DFT-HSE06 predicts that a silicon–carbon divacancy (V_Si–V_C) in 4H-SiC (4H polytype, charge -1, spin 1/2, on the quasi-cubic site of C and the quasi-cubic site of Si, about Cs symmetry, nucleus: Si with 4 C at 1.78 to 1.91 Å, 3.69 Å from the atom with the most spin, mean of 2 alike) (remark: the isotropic part lacks core polarization) has a principal ²⁹Si hyperfine value (smallest in size) of 4.43 MHz, a principal ²⁹Si hyperfine value (middle in size) of 5.14 MHz and a principal ²⁹Si hyperfine value (largest in size) of 5.32 MHz.

DFT-HSE06 predicts that the divacancy (V_Si–V_Si) in diamond cubic Si (charge +1, spin 1/2, about C2h symmetry, nucleus: Si with 4 Si at 2.35 to 2.37 Å, 3.8 Å from the atom with the most spin, mean of 2 alike) (remark: the ground state is unsure; not the lowest state that a search found; the isotropic part lacks core polarization) has a principal ²⁹Si hyperfine value (smallest in size) of -17.2 MHz, a principal ²⁹Si hyperfine value (middle in size) of -17.8 MHz and a principal ²⁹Si hyperfine value (largest in size) of -25.2 MHz.

DFT-HSE06 predicts that Sb on the N site (Sb_N) in β-Si3N4 (charge +1, spin 1/2, on the N site with 3 Si at a mean 1.74 Å, about Cs symmetry, nucleus: Si with 4 N at 1.68 to 1.96 Å, 2.61 Å from the atom with the most spin) (remark: this charge is never the stable one; the isotropic part lacks core polarization) has a principal ²⁹Si hyperfine value (smallest in size) of 8.03 MHz, a principal ²⁹Si hyperfine value (middle in size) of 8.22 MHz and a principal ²⁹Si hyperfine value (largest in size) of -28.2 MHz.

DFT-HSE06 predicts that a vacancy of Ge next to interstitial F in zinc-blende SiGe [F-43m] (an ordered alloy, charge -1, spin 1, about Cs symmetry, nucleus: Si with 4 Ge at 2.40 Å, 6.09 Å from the atom with the most spin, mean of 2 alike) (remark: the isotropic part lacks core polarization) has a principal ²⁹Si hyperfine value (smallest in size) of -5.98 MHz, a principal ²⁹Si hyperfine value (middle in size) of -6.25 MHz and a principal ²⁹Si hyperfine value (largest in size) of -8.62 MHz.

DFT-HSE06 predicts that a N–Al defect pair (N_O–Al_Si) in alpha-quartz SiO2 (charge +1, spin 1/2, about C1 symmetry, nucleus: Si with 4 O at 1.58 to 1.73 Å, 2.84 Å from the atom with the most spin) (remark: the isotropic part lacks core polarization) has a principal ²⁹Si hyperfine value (smallest in size) of 7.53 MHz, a principal ²⁹Si hyperfine value (middle in size) of 8.57 MHz and a principal ²⁹Si hyperfine value (largest in size) of 9.46 MHz.